DFT results

1. amorphous In-Ga-Zn oxide (In:Ga:Zn = 2:1:1), Ga atom (bonded to 4 O; 2.79 Å from the defect) at interstitial H (charge -1; as a hydroxyl; nearest metals Zn at 2.5 Å, Zn at 2.6 Å, In at 2.6 Å, In at 2.8 Å and Ga at 2.8 Å): HSE06 on r²SCAN geometries (remark: such values missed their lab check; a learned potential made the glass; metals trap two of the electrons, and in HSE06 such forms are almost never as stable as charge +1; includes a lasting rearrangement of the glass) ⁷¹Ga quadrupolar coupling constant C_Q 26.7 MHz